DFT results

MgSO4 (space group I41/amd), (1 0 0) facet, t_film = 9.9 Å | DFT-HSE06 | calculated smallest direct gap 7.455 eV
PbTe2 (space group Pnnm), (010) surface, 11.8 Å film | DFT-PBEsol (remark: doubtful: the gap is so narrow that the bands may be crossed or inverted) | calculated smallest direct gap 0.048 eV
Sr2InNbO6 (space group P21/c), (010) surface, 8.6 Å film | r²SCAN+D3(BJ)-ATM | calculated smallest direct gap 2.960 eV
CaTi2WO8 (space group C2/m), (0 1 0) facet, t_film = 9.6 Å | DFT-HSE06 | calculated smallest direct gap 3.459 eV
TaIrZn2 (space group F-43m) | DFT-PBEsol | calculated smallest direct gap 0.964 eV
Sr2AsI (space group R-3m), (11-20) facet, t_film = 18.2 Å | HISS | calculated smallest direct gap 1.896 eV
La2LuScO6 (space group P3m1) | DFT-PBEsol | calculated smallest direct gap 3.738 eV
CuGaSTe (space group Cc), (0 1 0) facet, t_film = 4.0 Å | DFT-HSE06 | calculated smallest direct gap 2.892 eV
AsSeCl (space group P21/m), sheet, 1 layer | r²SCAN+D3(BJ) | calculated smallest direct gap 1.482 eV
SrYAgSTe2 (space group Cmcm), (0 1 0) facet, t_film = 14.3 Å | DFT-HSE06 | calculated smallest direct gap 1.678 eV
ordered Hg0.5Zn0.5O (space group R-3m) | DFT (LDA) | calculated smallest direct gap 0.570 eV
In5Ga3Te2Se6 (space group Cm), two-dimensional crystal, 2-layer | HSE12s+SOC | calculated smallest direct gap 1.838 eV
Ti2Pt3Se10 (space group C2/m), two-dimensional crystal, 2-layer | DFT (LDA) (remark: doubtful: the gap is so narrow that the bands may be crossed or inverted) | calculated smallest direct gap 0.130 eV
AuCoS2 (space group P2/c) | DFT-HSE06 | calculated smallest direct gap 0.793 eV
LaCuO3 (space group Pbcm), (1 1 0) facet, t_film = 7.6 Å | HISS | calculated smallest direct gap 2.773 eV
Ba3Sc2Bi4 (space group C2/m), (0 1 0) facet, t_film = 9.9 Å | DFT-HSE06 | calculated smallest direct gap 0.668 eV
SrIn2I4 (space group C2/m) | mBEEF | calculated smallest direct gap 3.006 eV
Sr2P (space group R-3m), (11-20) facet, t_film = 8.9 Å | HISS (remark: doubtful: the gap is so narrow that the bands may be crossed or inverted) | calculated smallest direct gap 0.400 eV
Ga2BAs3 (space group I-4m2), (1 0 0) facet, t_film = 7.5 Å | DFT-HSE06 | calculated smallest direct gap 1.381 eV
Ba2Ag2S2Se (space group C2/m), (001) surface, 5.9 Å film | rev-vdW-DF2 | calculated smallest direct gap 1.435 eV
CdHg3Se2Te2 (space group R3m), (11-20) facet, t_film = 4.5 Å | HSE12 | calculated smallest direct gap 2.337 eV
Sb6Se2Te7 (space group Cm) | HSE06+D3 | calculated smallest direct gap 0.394 eV
Ag2In2GeO6 (space group C2/m) | DFT-r2SCAN | calculated smallest direct gap 1.091 eV
vacancy-ordered double perovskite Cs2TeBr6 (space group Fm-3m), (1 1 1) facet, t_film = 12.6 Å | DFT-PBEsol | calculated smallest direct gap 2.183 eV
BaScAuS3 (space group P21/m), (0 1 0) facet, t_film = 3.9 Å | HISS | calculated smallest direct gap 4.177 eV
ordered Hf0.5Ti0.5Se2 (space group C2/m) | HSE12 | calculated smallest direct gap 0.714 eV
CaTlTeI (space group R3m), two-dimensional crystal, 2-layer | DFT-HSE06 | calculated smallest direct gap 1.198 eV
Mg2Cd2S3Se (space group Cm), (0 1 0) facet, t_film = 10.3 Å | DFT-HSE06 | calculated smallest direct gap 3.174 eV
Pb3S2Br2, thin film exposing the (001) face, ~8 Å thick, indexed on the ordered crystal's axes | DFT-r2SCAN | calculated smallest direct gap 2.138 eV
Hf2Se3 (space group P21/m), (010) surface, 11.0 Å film | DFT-HSE06 | calculated smallest direct gap 0.281 eV
ordered Mg0.5Zn0.5S (space group Pnma), (0 1 0) facet, t_film = 9.1 Å | HISS | calculated smallest direct gap 3.893 eV
Hg3STe2 (space group Imm2), (1 0 0) facet, t_film = 8.9 Å | DFT-r2SCAN | calculated smallest direct gap 1.025 eV